Calculated properties

Crystal  Space group  Case  Theory  Remark  Result
(100)-oriented TiW surface  P2₁/m, No. 11  t_film = 5.5 Å  PBE  -  density of states within about 0.2 eV of the Fermi level 1.405 states/eV per atom
(100)-oriented manganese aluminum boride MAB phase surface  Cmmm, No. 65  t_film = 5.8 Å  PBE  -  density of states within about 0.2 eV of the Fermi level 0.632 states/eV per atom; spin polarisation near the Fermi level 17.61 %; largest spin moment on one atom 2.567 μB
(010)-oriented WSiGe surface  Pmmn, No. 59  t_film = 4.0 Å  r2SCAN  -  density of states within about 0.2 eV of the Fermi level 1.043 states/eV per atom
Fe2SSe  P4mm  sheet, 2 layers  rev-vdW-DF2  doubtful  density of states within about 0.2 eV of the Fermi level 0.615 states/eV per atom
(112̄0)-oriented Hf₂CN surface  R3̄m, No. 166  t_film = 9.7 Å  PBE  -  density of states within about 0.2 eV of the Fermi level 0.367 states/eV per atom
(112̄0)-oriented CoCu surface  P6̄m2, No. 187  t_film = 8.6 Å  PBE  -  density of states within about 0.2 eV of the Fermi level 0.987 states/eV per atom; spin polarisation near the Fermi level -72.07 %; largest spin moment on one atom 1.853 μB
RhCo  P6̄m2, No. 187  -  PBE  -  density of states within about 0.2 eV of the Fermi level 1.102 states/eV per atom; mean Fermi velocity 3.599 10⁵ m/s; spin polarisation near the Fermi level -13.01 %; largest spin moment on one atom 1.890 μB
(0001)-oriented 4H-gold surface  P6₃/mmc, No. 194  t_film = 11.9 Å  PBE  -  density of states within about 0.2 eV of the Fermi level 0.322 states/eV per atom
(100)-oriented LaPd₂Ge₂ surface  I4/mmm, No. 139  t_film = 8.7 Å  PBE  -  density of states within about 0.2 eV of the Fermi level 0.624 states/eV per atom
(100)-oriented B31 rhodium germanide surface  -  t_film = 8.5 Å  AM05  -  density of states within about 0.2 eV of the Fermi level 0.658 states/eV per atom
W4Mo  C2/m  (100) surface, 12.9 Å film  PBEsol  -  density of states within about 0.2 eV of the Fermi level 0.712 states/eV per atom
YPtGa  P6̄2m, No. 189  -  PBEsol  -  density of states within about 0.2 eV of the Fermi level 0.674 states/eV per atom
ZrTa5C6  C2/m  (100) surface, 4.8 Å film  PBE  -  density of states within about 0.2 eV of the Fermi level 0.674 states/eV per atom
(112̄0)-oriented ZrMoN₂ surface  P6̄m2, No. 187  t_film = 6.0 Å  PBEsol  -  density of states within about 0.2 eV of the Fermi level 0.922 states/eV per atom
Al  Fm-3m  -  RPBE  -  density of states within about 0.2 eV of the Fermi level 0.391 states/eV per atom; mean Fermi velocity 14.99 10⁵ m/s
(001)-oriented SrPtSi surface  P2₁3, No. 198  t_film = 6.5 Å  PBEsol  -  density of states within about 0.2 eV of the Fermi level 0.445 states/eV per atom